[HSE06] Ba2NdMoO6 in C2/m, No. 12 (remark: 4f levels left out): calculated least direct gap = 1.32 eV
[r2SCAN+rVV10] C2H6CdO6 in P21/c: calculated least direct gap = 5.23 eV
[r2SCAN+rVV10] BiF3 in Cmcm: calculated least direct gap = 5.37 eV, calculated band gap with spin-orbit coupling = 4.26 eV
[HSE06] beta-yttrium borohydride: calculated least direct gap = 5.89 eV, calculated band gap with spin-orbit coupling = 5.87 eV
[HSE06] Na2Ca3CeSe6 in C2/m, No. 12: calculated least direct gap = 2.03 eV, calculated band gap with spin-orbit coupling = 1.70 eV, calculated least direct gap with spin-orbit coupling = 1.80 eV
[HSE06] Mn2CrNpO8 in Cmm2, No. 35: calculated least direct gap = 2.00 eV
[r2SCAN] TlIrP2S7 in C2: calculated least direct gap = 1.92 eV, calculated band gap with spin-orbit coupling = 1.58 eV
[HSE06] CaTiN2 in R-3m, No. 166: calculated least direct gap = 2.06 eV, calculated band gap with spin-orbit coupling = 0.84 eV
[r2SCAN] AuAsF6 in C2/c, No. 15: calculated least direct gap = 2.31 eV, calculated band gap with spin-orbit coupling = 1.90 eV
[HSE06] AlWReO8 in P3m1: calculated least direct gap = 4.62 eV, calculated band gap with spin-orbit coupling = 4.52 eV, calculated least direct gap with spin-orbit coupling = 4.57 eV
[r2SCAN] Ca2ZnWN4 in Pmn21: calculated least direct gap = 2.76 eV, calculated band gap with spin-orbit coupling = 2.64 eV
[r2SCAN+rVV10] C10H11Cl2NO2 in Pc, No. 7: calculated least direct gap = 2.43 eV
[HSE06] Tl2BeCl4 in P21/m: calculated least direct gap = 4.62 eV, calculated band gap with spin-orbit coupling = 4.28 eV, calculated least direct gap with spin-orbit coupling = 4.34 eV
[HSE06] MnVAsO6 in P-31c: calculated least direct gap = 1.49 eV
[HSE06] PtRhF6 in C2, No. 5: calculated least direct gap = 2.41 eV
[HSE06] Na4P4O8N4H4·2H2O in C2/c, No. 15: calculated least direct gap = 6.43 eV, calculated band gap with spin-orbit coupling = 6.43 eV
[HSE06] GeAsP in P1, No. 1: calculated least direct gap = 1.70 eV, calculated band gap with spin-orbit coupling = 1.35 eV
[r2SCAN+rVV10] KAc2Cl7 in R-3m, No. 166: calculated least direct gap = 5.54 eV, calculated band gap with spin-orbit coupling = 5.51 eV
[r2SCAN+rVV10] NaSr2InCl6 in R3, No. 146: calculated least direct gap = 3.78 eV
[HSE06] PdN2O2 in R-3m, No. 166: calculated least direct gap = 3.50 eV, calculated band gap with spin-orbit coupling = 3.01 eV
[HSE06] LuTiO3Br in C2/m, No. 12: calculated least direct gap = 4.17 eV, calculated band gap with spin-orbit coupling = 4.08 eV
[HSE06] BaSrMgAs2 in Cmc21, No. 36: calculated least direct gap = 1.66 eV, calculated band gap with spin-orbit coupling = 1.62 eV
[HSE06] EuSn2O2(OH)2 in P21: calculated least direct gap = 0.51 eV
[HSE06] Pr3Cu2CmO8 in P4mm (remark: 4f levels left out): calculated least direct gap = 1.83 eV